Computed values

Cu (space group Fm-3m), ordered alloy with Ru on 1 of 16 Cu sites, neutral Cu15Ru cell of symmetry Im-3m; PBEsol; mean lattice parameter ⟨a⟩ (host-cell basis) 3.582 Å
titanium mononitride (space group Fm-3m), ordered alloy with Hf on 1 of 8 Ti sites, neutral Ti7HfN8 cell of symmetry Fm-3m; r²SCAN; mean lattice parameter ⟨a⟩ (host-cell basis) 4.276 Å